Calculated properties

Formula & System & Theory & Remark & a$_{iso}$(¹⁴N) [MHz] & Dipolar hyperfine coupling T of ¹⁴N (A∥ = A$_{iso}$ + 2T) [MHz] \\
\hline
wurtzite aluminium nitride & nitrogen self-interstitial paired with yttrium replacing aluminum, charge +1, spin 1, about C1 symmetry, nucleus: N with 1 N at 1.25 Å, 2 Al at 1.81 to 2.30 Å and 1 Y at 2.31 Å, part of the defect and with the most spin & r2SCAN on HSE06 geometries & in a test radical the isotropic part was over 25% off the all-electron value & 25.8 & -13.0 \\